rev-vdW-DF2 run on adsorbed CHCCCHCO on Rh(100) finished: shortest bond from adsorbate C to surface Rh = 1.98 Å, shortest bond from adsorbate O to surface Rh = 2.33 Å, C-H bond length within the adsorbate = 1.10 Å, longest C-C bond length within the adsorbate = 1.45 Å, C-O bond length within the adsorbate = 1.31 Å